[DD-RSH-CAM] 3R-moly disulfide, Sr_Mo (remark: this charge state isn't settled): shortest Sr–S bond length, q = -3 = 2.68 angstrom, displacement of Sr from the lattice site in charge state -3 = 0.02 angstrom